Computed values

- cubic SrF$_{2}$: HSE06@PBE calculated minimum direct energy gap 8.897 eV